cubic scandium trialuminide (Al3Sc) in No. 221, 0.2 atomic percent excess scandium
functional: RPBE + dilute-defect thermodynamics
remark: the same calculation in r2SCAN missed its lab check on diffusion in compounds; no saddle was resolved above the path's highest minimum; the saddle point is unconfirmed
E_a = E_f + E_m for diffusion by the Al interstitial mechanism at 300 °C, effective value: 3.26 eV